Simulation summary

r2SCAN+D3(BJ) run on Hg7BiO8 in Cm, close pair finished: lattice constant a = 13.58 angstrom, b lattice parameter = 10.74 angstrom, lattice parameter c = 9.478 angstrom, minimum Bi–Bi separation = 3.677 angstrom
r²SCAN run on Sr3In2Sn2 in Immm finished: lattice constant a = 4.622 angstrom, b lattice parameter = 5.009 angstrom, lattice parameter c = 20.66 angstrom, theoretical density = 5.067 g/cm3, average nearest-neighbor distance = 3.120 angstrom, minimum distance between any two atoms = 2.747 angstrom
HSE06+D3 run on TiSnSe4 in No. 13 finished: lattice constant a = 6.261 angstrom, b lattice parameter = 7.479 angstrom, lattice parameter c = 6.352 angstrom, theoretical density = 5.386 g/cm3, average nearest-neighbor distance = 2.565 angstrom, lattice angle β of the conventional cell = 90.69 °
r²SCAN run on Pt2Ni3Al5 in No. 10 finished: lattice constant a = 6.513 angstrom, b lattice parameter = 2.996 angstrom, lattice parameter c = 6.575 angstrom, theoretical density = 9.076 g/cm3, average nearest-neighbor distance = 2.516 angstrom, lattice angle β of the conventional cell = 90.85 °
r²SCAN run on B2 YAl, Ta atom occupying an Y lattice site (TaY), substitution level 1/16 finished: lattice constant a = 3.574 angstrom, avg. dopant–NN distance (8 neighbors) = 2.927 angstrom, relative change in mean atomic volume = -2.054 %
r²SCAN run on Ta4Mo3Ir in No. 47, Hf atom occupying a Ta lattice site (HfTa) (next to 4 Ir and 4 Mo), dopant: Hf, 12.5% finished: lattice constant a = 3.228 angstrom, b lattice parameter = 4.534 angstrom, lattice parameter c = 9.088 angstrom, avg. dopant–NN distance (8 neighbors) = 2.783 angstrom, relative change in mean atomic volume = 0.902 %
r²SCAN run on Ge4Si3 in Imm2 finished: lattice constant a = 3.936 angstrom, b lattice parameter = 3.936 angstrom, lattice parameter c = 38.95 angstrom
r²SCAN run on HfPt5Al in No. 123 finished: lattice constant a = 3.995 angstrom, lattice parameter c = 7.076 angstrom
HSE run on monoclinic ZrO2 in P21/c, Sn substituting for Zr, 1 in 8 finished: lattice constant a = 5.148 angstrom, b lattice parameter = 5.162 angstrom, lattice parameter c = 5.357 angstrom, avg. dopant–NN distance (7 neighbors) = 2.158 angstrom, relative change in mean atomic volume = 0.128 %
r²SCAN run on TiCo4Au in No. 216, Cu atom occupying an Au lattice site (CuAu), substitution level 1/4 (remark: doubtful) finished: lattice constant a = 6.697 angstrom, avg. dopant–NN distance (16 neighbors) = 2.786 angstrom, relative change in mean atomic volume = -1.381 %
HSE run on Pb2SSe in Cmmm, Sn substituting for Pb (next to 2 S and 4 Se), 12.5% Sn (remark: doubtful) finished: lattice constant a = 8.598 angstrom
r²SCAN run on MgSc2Ni in No. 123 finished: lattice constant a = 3.224 angstrom, lattice parameter c = 7.495 angstrom, theoretical density = 3.685 g/cm3, average nearest-neighbor distance = 2.846 angstrom, minimum distance between any two atoms = 2.726 angstrom